Calculated properties

* InGaAlSb3 (Pm), neutral In vacancy (site 1 of 2), 48-atom cell, from the pure elements: SevenNet-l3i5+D3(BJ) (machine-learned potential) formation energy 0.60 eV